Computed values

DFT (PBEsol) gives cubic TiC an incompressibility of 267 GPa. Experiment gives it a bulk modulus of 241 GPa (single crystal, 298 K).
DFT (PBEsol) gives rhombohedral Mg4IrRh3 in R-3m, rhombohedral an E_form of -0.33 eV atom⁻¹.
r2SCAN+D3(BJ) gives a nanosheet of monoclinic Au2SbF8 in C2/m, monoclinic (2 layers thick) a DOS near E_F (about ±0.2 eV) of 0.053 states/eV per atom.
HSE06 hybrid DFT predicts that the (101) face of tetragonal CaFe2Si2 in I4/mmm, tetragonal (slab thickness = 10.8 Å) has a net magnetic moment μ of 0.84 μ_B/atom.
MACE-MPA-0 (machine-learned potential) gives a neutral Zn vacancy in Y3Zn4Ga4 in C2/m (33-atom cell, from the pure elements) a formation enthalpy of 1.00 eV.
HSE06 hybrid DFT gives an Au dopant on a Pd site (14-fold site) in tetragonal Mg2Pd5P2 in P4/mmm, tetragonal (1-in-20 replacement) a DOS near E_F (about ±0.4 eV) of 0.176 states/eV per atom.
HSE06 hybrid DFT gives a neutral missing Y atom in rhombohedral YWN3 in R3c, rhombohedral (periodic cell with 40 atoms) a calculated largest eigenvalue gap in the neighborhood of the Fermi level of 1.412 eV, a calculated energy gap between occupied and unoccupied states of 0.616 eV, a net μ_spin per cell of 3 μB and a maximum local spin moment of 0.512 μB.
r2SCAN+rVV10 predicts that the (10-10) surface of MgScNi in P-62m (18.2 Å film) has a surface energy σ of 1.41 J/m^2.
MACE-MPA-0 (machine-learned potential) gives D022 WNi3 a C44 of 141.9 GPa, a ν_H of 0.313, a longitudinal sound velocity v_l (polycrystalline) of 5.665 km s⁻¹, a v_t (polycrystal) of 2.956 km s⁻¹ and a Debye temperature (elastic) of 429.5 K.
r2SCAN meta-GGA gives rhombohedral Nb3Mo3PtAl in R3, rhombohedral a unit-cell edge length a of 7.185 angstrom and a unit cell dimension c of 8.743 angstrom.
HSE06 hybrid DFT gives the (100) face of tetragonal Co3Pt4Ni in I4/mmm, tetragonal (slab thickness = 3.8 Å) a calculated band-gap energy of 0.00 eV.
PET-MAD-S 1.6 (machine-learned potential) gives a Si dopant on an As site (site 4 of 4) in triclinic GaAl4PAs4 in P1, triclinic (1-in-12 replacement) a substitution energy of 2.14 eV.